ordered Hf$_{0.25}$Ti$_{0.75}$O$_{2}$ [C2/m] was studied in GGA-PBE, where its length of lattice vector a equals 9.377 angstrom, its unit-cell edge length b equals 6.080 angstrom, its lattice parameter c equals 4.707 angstrom, its ρ$_{calc}$ equals 5.569 g/cm3, its average nearest-neighbor distance ⟨d$_{NN}$⟩ equals 1.974 angstrom and its lattice parameter β (conventional cell) equals 90.42 °.
Within WC, ordered SnGe$_{2}$Ta$_{0.5}$Nb$_{1.5}$Sb [I4mm] is found to have a cell volume per atom of 19 A^3/atom.